Computed values

r2SCAN with HSE06 band edges predicts that Ag vacancy in Ag2SeO3 (space group P21/c) (site 4e at 0.22 0.75 0.1) (remark: further charges may be stable) has a (0/-1) CTL above the VBM of 0.84 eV and a (0/-1) CTL below the CBM of 2.51 eV.
r²SCAN predicts that Cu on Zn's site next to Sn on Zn's site in wurtzite ZnO (space group P63mc) has a (+2/+1) CTL above the VBM of 0.72 eV.